Calculated properties

PBE run on Na2PdS2 [Cmc21] finished: total magnetic moment per atom = 0.0 Bohr magnetons per atom
PBE run on CrCo5Ge2 [P4/mmm] finished: mass density = 8.76 g/cm3, decomposition energy ΔEd (compound minus competing phases) = 36 meV/atom, E_coh = 4.66 eV/atom, density of states at the Fermi energy = 1.05 per eV per atom